DFT results

Au4Ag5InSn2 in P3m1, zinc replacing tin (site 1 of 2), 1/8 substitution by PBEsol -> electronic density of states near the Fermi level (within about 0.4 eV) 0.287 states/eV per atom
Sc3Au2Al2Zn2 in Cm by HSE06 -> electronic density of states near the Fermi level (within about 0.4 eV) 0.380 states/eV per atom
Sc3PtZn3Si2 in P31m by r2SCAN+SOC -> electronic density of states near the Fermi level (within about 0.4 eV) 0.364 states/eV per atom
La2AgZn4Ge3 in P-4m2, neutral zinc on the lanthanum site, supercell of 30 atoms by vdW-DF2 -> electronic density of states near the Fermi level (within about 0.4 eV) 0.313 states/eV per atom
NbPt5Pd2 in I4/mmm, Ta substituting for Nb, 1 in 5 by PBEsol -> electronic density of states near the Fermi level (within about 0.4 eV) 0.855 states/eV per atom
Ba2FeTaO6 in P4/mmm, neutral barium self-interstitial, supercell of 30 atoms by r²SCAN (remark: not the ground state) -> electronic density of states near the Fermi level (within about 0.4 eV) 0.174 states/eV per atom, near-E_F spin polarization -59.33 %, net spin magnetization integrated over the cell 13.04 μB, maximum local spin moment 3.686 μB
ScTi2Ru3 in P4/mmm, neutral ruthenium vacancy (next to 6 Ru and 8 Ti), supercell of 54 atoms by r2SCAN+SOC -> electronic density of states near the Fermi level (within about 0.4 eV) 0.400 states/eV per atom
Sr2Pd4P3Sb in P-4m2, neutral interstitial hydrogen, supercell of 30 atoms by r²SCAN -> electronic density of states near the Fermi level (within about 0.4 eV) 0.430 states/eV per atom